Simulation summary

With GGA-PBEsol, we obtain for Fe2Ir2Pd3 [No. 160] an atomic volume of 13.6 Å³ per atom.
Calculations on Ag5CuLa4 [No. 38] with r²SCAN yield an atomic volume of 25.7 Å³ per atom.
With revTPSS, we obtain for ordered Sn0.4Si0.2Ge0.4 [No. 160] an atomic volume of 27.1 Å³ per atom.
Calculations on F3GaV [No. 221] (-2% (001) biaxial strain) with r²SCAN yield an atomic volume of 13.5 Å³ per atom.
Calculations on AgCu [No. 166] with MEAM (force field) yield an atomic volume of 14.7 Å³ per atom.
Calculations on As2CoMo [No. 194] with r²SCAN yield an atomic volume of 14.8 Å³ per atom.
Calculations on Ge2Nb2TaV [No. 71] with r²SCAN yield an atomic volume of 16.2 Å³ per atom.
Calculations on Sn3InN [Pm-3m] with PET-OMAD-S (machine-learned potential) yield an atomic volume of 21.9 Å³ per atom.
With HSE, we obtain for Hf3O8Sc5 [No. 166] an atomic volume of 11.4 Å³ per atom.
With GGA-PBEsol, we obtain for Al5Co2Mn [No. 139] an atomic volume of 12.7 Å³ per atom.
Calculations on InGaSeTe [P-6m2] with BEEF-vdW yield an atomic volume of 33.4 Å³ per atom.
Calculations on In7Pb5 [No. 25] (+0.75% (001) biaxial strain) with HSE yield an atomic volume of 28.9 Å³ per atom.